First-principles data

ScTaGa2As2 (space group F222), (110) surface, 6.6 Å film by PBE+rVV10L → density of states within about 0.2 eV of the Fermi level 0.372 states/eV per atom
ThCu2 (space group P6/mmm, no. 191) by optB86b-vdW → density of states within about 0.2 eV of the Fermi level 0.754 states/eV per atom, mean Fermi velocity 4.014 10⁵ m/s
tetragonal WSi2 (space group I4/mmm) by WC → density of states within about 0.2 eV of the Fermi level 0.085 states/eV per atom
(110) TaVC2 surface (space group P4/mmm, no. 123), 8.6 Å film by GGA-PBEsol → density of states within about 0.2 eV of the Fermi level 0.545 states/eV per atom
Ni3Al4 (space group C2/m), (001) surface, 13.7 Å film by GGA-PBEsol → density of states within about 0.2 eV of the Fermi level 0.509 states/eV per atom
(110) Ni3Sn4 surface (space group C2/m, no. 12), 7.7 Å film by optB88-vdW → density of states within about 0.2 eV of the Fermi level 0.674 states/eV per atom
(11-20) ordered Si0.5Sn0.5 surface (space group P6_3/mmc, no. 194), 5.7 Å film by GGA-PBE → density of states within about 0.2 eV of the Fermi level 0.554 states/eV per atom
Hf2ZrCN2 (space group I4/mmm), (001) surface, 6.9 Å film by PBE+rVV10L → density of states within about 0.2 eV of the Fermi level 0.257 states/eV per atom
NbWS4 (space group Pm, no. 6), free-standing 2D crystal, 2 layers by LDA+SOC → density of states within about 0.2 eV of the Fermi level 0.482 states/eV per atom
Ag3Zn, (111)-oriented film, about 9 Å thick, with Pt for the outermost Ag by LDA (remark: doubtful) → density of states within about 0.2 eV of the Fermi level 0.362 states/eV per atom
Ni3In2Sb2 (space group C2/m) by LDA → density of states within about 0.2 eV of the Fermi level 0.412 states/eV per atom
(001) FeSb2 surface (space group Pnnm, no. 58), 7.8 Å film by GGA-PBE (remark: doubtful) → density of states within about 0.2 eV of the Fermi level 0.818 states/eV per atom
(111) CuAu3 surface (space group Pm-3m, no. 221), 6.9 Å film by r²SCAN (remark: doubtful) → density of states within about 0.2 eV of the Fermi level 0.398 states/eV per atom
ordered BaGe0.5Si0.5, (010)-oriented film, about 8 Å thick (on the ordered crystal's own axes), with As for the outermost Si by GGA-PBEsol → density of states within about 0.2 eV of the Fermi level 0.923 states/eV per atom
(100) In6Al surface (space group C2/m, no. 12), 11.7 Å film by GGA-PBE → density of states within about 0.2 eV of the Fermi level 0.500 states/eV per atom
(100) AuCuAl4 surface (space group I422, no. 97), 9.2 Å film by GGA-PBEsol → density of states within about 0.2 eV of the Fermi level 0.355 states/eV per atom